First-principles data

We ran HSE06@PBE on P substituting for O (site 6 of 8) in SiO2 (P1) (1 in 16) and found that its calculated gap between filled and empty levels is 2.766 eV, its net spin moment of the cell is 1 μB and its largest spin moment on one atom is 0.315 μB.
When the (0001) surface of β-Si3N4 (P63/m) (7.3 Å film) is calculated with PBE, the ionization potential is 5.76 eV.